Calculated properties

When C34H28Cl4Cu2N2O8 (space group P-1) is calculated with r2SCAN+rVV10, the enthalpy of formation is -0.24 eV/atom. When ordered Sr0.25Ca0.75CO3 (space group R32) is calculated with r2SCAN, the enthalpy of formation is -2.42 eV/atom. We ran r2SCAN on TiNb2Mo (space group Fm-3m) and found that its enthalpy of formation is -0.02 eV/atom. When TlBaTeBr (space group R-3m) is calculated with r2SCAN+rVV10, the enthalpy of formation is -1.54 eV/atom. We ran r2SCAN on HfTiMnRu (space group F-43m) and found that its enthalpy of formation is -0.39 eV/atom. We ran r2SCAN on NaY(CN2)2 (space group Pbcn) and found that its enthalpy of formation is -0.87 eV/atom. We ran r2SCAN on Ca3Ge2Si2 (space group Immm) and found that its enthalpy of formation is -0.57 eV/atom. When C11H16O5 (space group P-1) is calculated with r2SCAN+rVV10, the enthalpy of formation is -0.44 eV/atom.